First-principles data

GaAl2N3 [I-4m2], neutral Ga-on-N antisite (next to 2 Al and 2 Ga), 54-atom cell / r2SCAN / mean outward relaxation of the nearest neighbours around the defect 0.290 Å / max. displacement of host atoms 0.300 Å
(110)-oriented LiTiFePt surface [F4̄3m], 4.2 Å film / r²SCAN+rVV10 (remark: doubtful: it includes the strain energy of another functional's geometry) / E_surf 1.62 J m-2
ordered Ag₃In₀.₅Al₀.₅ [P4/mmm], Pt atom occupying an Ag lattice site (next to 8 Ag, 2 Al and 2 In), 1 in 24 / OFR2 / density of electronic states g(E) within roughly 0.4 eV on either side of the Fermi level 0.325 states/eV per atom
famatinite-type In₀.₇₅Ga₀.₂₅As [I4̄2m], neutral missing Ga atom, 32-atom cell, from the pure elements / r2SCAN / defect formation enthalpy ΔH_f 3.72 eV
MgP2H10O10 [P-1], Ge substituting for P, 1 in 4 / HSE06+D3(BJ) (remark: doubtful: it includes the strain energy of another functional's geometry) / ΔE_sub 4.20 eV
(112̄0)-oriented O3-sodium titanium disulfide surface, 10.4 Å film / BEEF-vdW (remark: doubtful: it includes the strain energy of another functional's geometry) / E_surf 0.58 J m-2
(001)-oriented Au₄Si surface [C222₁], 7.8 Å film / HSE12s / calculated band gap 0.00 eV
Zr6AuAg [I4/mmm], (100) surface, 4.5 Å film / PBEsol / E_surf 1.65 J m-2